Calculated properties

compound; symmetry; method; remark; result
Mg2HgSSe2; P3m1, trigonal; SevenNet-0 (machine-learned potential); without LO-TO splitting; highest phonon wavenumber at q = 0 (without LO–TO splitting) 293 1/cm
Ir5Ni; P4/mmm, tetragonal; DFT-HSE06; -; DOS within ~0.4 eV of E_F 0.688 states/eV per atom